Compound	Symmetry	Case	Theory	Remark	Result
clean Cu(111)	-	O atom (bonded to C and Si, and to Cu of the surface) of intact adsorbed SiPh(OMe)3, at a coverage of 0.67/nm²	PBEsol ΔSCF on r2SCAN+rVV10 geometries	its lab check passed, but had no case like this	E_B(O 1s) (E_F = 0, calibrated to one experimental line) 532.79 eV
third intermediate in the aqueous cleavage of the Si-N bond of Si(OSiH3)2(NH2)-NHSiH3 (a cluster model of silicon oxynitride) by HF with H3PO4	-	3 further explicit waters, etchant at 1 mol/L, its parts already together, associative path; at this point: adduct	ωB97M-V/SMD//B3LYP-D4	-	Si-N Wiberg bond order (bond to the leaving group) 0.45; charge of the central Si in Knizia's intrinsic atomic orbital scheme 1.81 e; leaving-nitrogen IAO charge -0.91 e; new-bond Si–F Wiberg index 0.49
amorphous In-Zn mixed oxide with a molar In-to-Zn ratio of 2:1	-	O atom (bonded to 3 In; 2.78 Å from the defect) at an O vacancy holding one H (charge +1; as H on metal; the missing O was bonded to 3 In and 1 Zn; nearest metals In at 1.9 Å, In at 2.3 Å, In at 2.3 Å, Zn at 2.7 Å and In at 3.3 Å)	r²SCAN	not checked against measurements; a learned potential made the glass; without the cell's charged background, about 0.2 eV higher per unit of positive charge; with the core hole its sign may differ	initial-state O 1s core-level binding energy shift relative to the O average in the defect-free film -0.13 eV; initial-state chemical shift of the O 1s XPS binding energy from the same atom's defect-free value -0.03 eV
bare monoclinic HfO2(-111)	-	reaction H2S → SH* + H* (dissociative adsorption), 1.31 nm² cell	r2SCAN+rVV10	charges from the smooth valence density	effective Bader charge at the TS geometry of the Hf atom taking part in the reaction 2.63 e; effective Bader charge at the TS geometry of the O atom taking part in the reaction -1.24 e; effective Bader charge at the TS geometry of the S atom taking part in the reaction -0.25 e; effective Bader charge at the TS geometry of the H atom taking part in the reaction 0.32 e
short-circuited Mo(110)/Hf0.5Zr0.5O2(001)/Mo(110) capacitor with a polar Pca2_1 film	-	film of 8 cation layers, cation-ordered alloy, lattice-matched bcc Mo, sharp interfaces and one domain, cubic fluorite as the P = 0 reference, first metal plane of the top electrode made of Pt, P down, away from the top interface	r2SCAN+rVV10	the same calculation in HSE06 missed its lab check; an electrode reconstructed	conduction-band offset from the electrode Fermi level (P away from the interface) 2.22 eV; φ_Bn at the interface where P points from the film into the electrode 1.49 eV; Φ_p (P pointing away from the interface) 2.35 eV; E_F − E_V at the interface that the polarisation points towards 3.08 eV
antipolar orthorhombic (Pbca) HfO2 with Y on 12.5% of the cation sites and compensating vacancies on 3.12% of the O sites, the dopants filling adjacent cation planes in turn normal to the polar phase's c axis	-	Hf28Y4O62 supercell, cell shape and volume relaxed to zero stress	r2SCAN+rVV10	-	Bader charge of Y (average) 2.25 e; Bader charge of Hf (average) 2.72 e; Bader charge of O (average) -1.37 e
titanium mononitride	Fm-3m, #225	open step along [11-2] on the N-terminated (111) surface, 1 ML high, unreconstructed	RPBE on rescaled PBEsol geometries	not checked against measurements; a single point with large forces left, so relaxing it would change the energy; may include a rearrangement that the flat terrace's cell can't make; the unreconstructed terrace may be unstable against steps; fitted to a few narrow terraces	step-step repulsion strength A (energy per length A/w² at step spacing w) 3010 meV Å
freestanding ZrO2 membrane with (010) faces and 6 cation layers, derived from the polar oIII polymorph (Pca2_1)	-	P along c, 2×1 supercell, clean faces, 1 Ge_Zr per 54 Å² cell, dopants in the subsurface cation layer	one-shot HSE06 on r2SCAN+rVV10 orbitals and geometries	the same calculation in r2SCAN+rVV10 missed its lab check	E_seg(Ge) vs. slab center, negative means segregation is favored -0.380 eV per Ge
parallel bilayer of H-WTe2 on GaS in AbbA CaC stacking	-	site order bottom to top, uppercase = anion, coherently strained layers	HSE06-D3(BJ) on r2SCAN+rVV10 geometries	not checked against measurements; sensitive to the layer spacing, which this method didn't relax	energy relative to AbbA BcB stacking -20 meV per unit cell
copper dialuminide	I4/mcm, #140	C_i-F_i defect pair, structure: θ phase, supercell size: 96 sites	r²SCAN	not checked against measurements; the interaction reaches far, so further shells and periodic images may matter	E_b of the most stable configuration found (E_b > 0 for attraction) 0.280 eV
V_O near the SiO2/GaN(1-100) interface	-	distance to interface 1 = 0.7 Å, in a-SiO2, nearest neighbors 1 × Ga, 1 × Si	HSE06	one site in one model	total spin magnetization in charge state +1 1 μB; shortest Si–Ga separation across the vacancy, charge state +1 3.50 Å; maximum Hirshfeld spin moment on a single atom (Ga), charge state +1 0.50 μB
missing O atom with 2 F atoms added, near the boundary of amorphous HfO2 on amorphous In2O3	-	2.0 Å from interface 1 on the amorphous HfO2 side	r²SCAN	one site in one model; a lower state of another sort isn't counted; a lower structure may be missing; its depth differs with its charge; not checked against measurements	binding energy relative to 2 separated F interstitials 5.1 Å deep in amorphous HfO2 (positive for binding), with the Fermi level at the a-In2O3 midgap 3.28 eV; binding energy, positive = bound, referenced to 2 separate F interstitial atoms 5.1 Å into the amorphous HfO2, at E_F = E_C(a-In2O3) 3.28 eV
5-coordinated surface site of ScF3 (100)	-	ligand transfer F* + TiCl4 → Cl* + TiFCl3, which hands Cl to a top Sc atom (originally bonded to 5 F; already with 2 Cl in place of as many F), lateral cell area of 1.62 nm²	r2SCAN+rVV10	this method missed its lab check on barriers; a higher saddle may lie on the way; a lower path may exist; other bonds change too; the saddle covers only part of the step	activation energy from the adsorbed state 0.35 eV; transition state energy with respect to the separated reactants -0.90 eV; reverse barrier from the adsorbed products 0.00 eV; max_(i<j) (E_j − E_i) along the reaction path, including desorption 0.95 eV
reactant complex of the gas-phase abstraction Rh(MeCp)(chd) + Br → Rh(cyclo[C(CH2)CHCHCHCH])(chd) + HBr	-	doublet; chd: 1,3-cyclohexadiene	ωB97X-D3(BJ)	-	r(C–H) of the scissile bond 1.10 Å; Mayer bond order of the reaction's scissile C–H bond 0.95; Br–H distance (bond formed in the reaction) 3.05 Å; Mayer bond index of the Br-H bond that the reaction creates 0.00
F/Si(100) at a coverage of 13.5 atoms/nm² (starting from the clean p(2×2) buckled-dimer surface)	-	one impact of a neutral 25 eV Kr atom, normal impact, aimed 0.1 Å from the top Si atom, perpendicular distances of the path 1.30 Å to F 0.8 Å above the top and 1.50 Å to F 0.6 Å above the top, slab temperature 0 K, at the largest force on the projectile	r2SCAN molecular dynamics	one trajectory, not a mean	force on the incident particle 27.9 eV/Å; projectile distance to the closest silicon atom 1.75 Å; kinetic energy (KE) of the impinging particle 7.94 eV
hydroxylated w-ZnO(10-10), 3.0 OH_t + 3.0 OH_b + 3.0 H2O per nm²	-	C atom (in C5HF6O2; bonded to O and 2 C; one of 2 alike) of reacted hexafluoroacetylacetone (enol) (split into C5HF6O2 (on Zn) and H (on O)), at a coverage of 0.75/nm²	r2SCAN on r2SCAN+rVV10 geometries	other products may be lower; less sure, as electrons probably drifted into a level that the hole pulls down	Bader atomic charge q(C) in the core-hole final state, hole charge counted -0.29 e; screening electrons gained by the adsorbate with the core hole (Bader count, which overstates charge transfer) 0.24
amorphous InGaZnO_x (In/Ga/Zn molar ratio 1/2/1)	-	O atom (bonded to 2 Ga and 1 Zn; 3.06 Å from the defect) at an O vacancy (charge 0; the missing O was bonded to 2 Ga and 1 Zn; nearest metals Zn at 1.6 Å, Ga at 1.7 Å, Ga at 2.3 Å, Ga at 2.8 Å and Zn at 3.7 Å)	HSE06 on r2SCAN geometries	such values missed their lab check; a learned potential made the glass	¹⁷O quadrupole coupling constant (C_Q) 5.82 MHz
short-circuited W(110)/ZrO2(001)/W(110) capacitor with a polar Pca2_1 film	-	8 cation planes thick, bcc W strained to fit the film, abrupt single-domain model, polarization counted from cubic fluorite, with 1/2 F added for each outermost cation at its top interface, polarized toward the top interface	LDA on r2SCAN+rVV10 geometries	not checked against measurements	out-of-plane electric field in the film (negative when opposite to the polarization) 0.9 MV/cm
Al7BN8	Cm, #8	Sc atom occupying a B lattice site, ordered phase of the alloy	r²SCAN	this charge state isn't settled	distance between Sc and its nearest neighbor N in the -2 charge state 2.05 Å; Sc off-site displacement, q = -2 0.17 Å
loss of H from CH2* giving CH* + H* on Si-terminated MnP-type RhSi(011), axes b < a < c, pre-dosed with 12.6 Si per nm²	-	simulation cell of 1.58 nm² in the surface plane	r2SCAN+rVV10//rev-vdW-DF2	the same calculation in rev-vdW-DF2 missed its lab check on clean surfaces' barriers; the search may have missed a lower arrangement of the layer	activation barrier relative to the adsorbed reactant 1.48 eV; transition-state energy relative to the separately adsorbed products 2.03 eV; transition-state energy relative to that on the clean surface, both referenced to the gas phase -0.77 eV
molybdenum	Im-3m, #229	Ti_Mo–F_Mo pair (with F off-center), separated by 3.38 Å, their lattice sites by 2.73 Å, no host atom adjacent to both, 5 Mo around F, 108-site supercell	r²SCAN	-	nearest F–Mo separation 2.18 Å; displacement of F from the ideal lattice site 1.05 Å
gas-phase ligand exchange Sb(N(CH3)2)3 + AlCl3 → Sb(N(CH3)2)2Cl + Al(N(CH3)2)Cl2	-	-	PBE0-D3(BJ)//ωB97X-D3(BJ)	not checked against measurements	H(products) − H(reactants) at 298 K -33.6 kJ/mol
freestanding ZrO2 membrane with (101) faces and 6 cation layers, derived from the tetragonal P42/nmc polymorph	-	subsurface co-doped with 1 Al for Zr and 1 F for O per 45 Å² cell (second cation layer), clean, cell for indices 3.6 × 3.6 × 5.2 Å	r2SCAN+rVV10	this method missed its lab check	Al segregation energy with respect to the middle of the slab (negative values favor segregation) -0.258 eV per Al
amorphous InGaZnO_x (In/Ga/Zn molar ratio 3/1/1)	-	O atom (bonded to 2 In and 1 Ga; 3.73 Å from the defect) at an O vacancy with one H 2.8 Å away (charge -1; as H on metal; the missing O was bonded to 3 In and 1 Ga; the metals nearest to the vacant site are Ga at 1.4 Å, In at 2.0 Å, In at 2.5 Å, In at 3.6 Å and Ga at 3.9 Å)	r²SCAN	such values missed their lab check; a learned potential made the glass; metals trap two of the electrons, and in HSE06 such forms are almost never as stable as charge +1	¹⁷O quadrupole coupling constant (C_Q) 5.34 MHz; asymmetry η_Q of the quadrupole coupling tensor 0.37
bare GaAs(110)	-	C atom (bonded to 3 H and N; one of 6 alike) of intact adsorbed ZrCp(NMe2)3, coverage 0.74 per nm²	PBEsol ΔSCF on r2SCAN+rVV10 geometries	its lab check passed, but had no case like this	BE(C 1s) relative to E_vac of the surface prior to adsorption (single-line experimental calibration) 290.58 eV
Si/Ti-terminated (210) face of TiSi with one phosphorus atom substituted at a top-layer silicon site	-	axes b < c < a	r2SCAN+rVV10 on rescaled rev-vdW-DF2 geometries	the same calculation in rev-vdW-DF2 missed its lab check on pure metals	formation energy of substitutional P at the Si site relative to PH3(g) − 3/2 H2(g) and Si(s) -1.46 eV; segregation energy relative to the equivalent site 5.0 Å below the surface (negative if this site is favored) -0.76 eV
intermediate in the aqueous oxidation of the Si-Si bond of SiH(OH)2-SiH3 (a cluster model of silicon) by H2O2 with NH3	-	3 further explicit waters, etchant at 1 mol/L, its parts already together, multistep oxidation; at this point: adduct	ωB97M-V/SMD//B3LYP-D4	-	Si-Si WBO (bond to leaving group) 0.85; charge of the central Si in Knizia's intrinsic atomic orbital scheme 1.25 e; leaving-silicon IAO charge 0.24 e
amorphous InGaZnO_x (In/Ga/Zn molar ratio 2/1/3)	-	O atom (bonded to 1 In, 1 Ga and 2 Zn; 3.02 Å from the defect) at an O vacancy (charge +2; the missing O was bonded to 2 In and 1 Zn; nearest metals In at 2.3 Å, In at 2.5 Å, Zn at 2.8 Å, Ga at 2.9 Å and Ga at 3.0 Å)	r²SCAN	not checked against measurements; a learned potential made the glass; without the cell's charged background, about 0.2 eV higher per unit of positive charge; with the core hole its sign may differ	initial-state O 1s core-level binding energy shift relative to the O average in the defect-free film 0.31 eV; initial-state chemical shift of the O 1s XPS binding energy from the same atom's defect-free value 0.21 eV
gaseous B(vinyl)	-	name: vinylboron	G0W0@ωB97X-D3(BJ)//ωB97X-D3(BJ)	not checked against measurements	binding energy of occupied level 6 counted down from the HOMO, degenerate levels counted once 20.3 eV; binding energy of occupied level 7 counted down from the HOMO, degenerate levels counted once 25.5 eV
(La, Ta)-codoped t-HfO2 (P42/nmc) with dopants on 6.25% and 6.25% of cation sites, respectively	-	coherent with the (001) plane of the polar phase at 0% biaxial strain, in its own most stable orientation, one SQS supercell (Hf28La2Ta2O64)	r²SCAN	the same calculation in r2SCAN+rVV10 missed its lab check; the tetragonal cell is distorted, and is tetragonal only on average	energy relative to the polar orthorhombic Pca2_1 film 38.8 meV per formula unit
SrF2 (111)	-	reaction Sr(HCOO)* + F* + HCOOH(g) → Sr(HCOO)2* + HF(g) at a top Sr atom (originally bonded to 7 F), lateral cell area of 1.29 nm²	HSE06-D3(BJ)//r2SCAN+rVV10	not checked against measurements	ligand uptake energy (negative = exothermic) 0.08 eV
the reaction CH3CH2OH* → CH3CHOH* + H* on Rh(111) precovered with 2.5 Me-amd per nm²	-	1.57 nm² cell, Me-amd: N,N'-dimethylacetamidinate	RPBE//rev-vdW-DF2	it binds differently on the clean surface; the clean surface's cell may differ in width	transition-state energy relative to that on the clean surface, both referenced to the gas phase 0.62 eV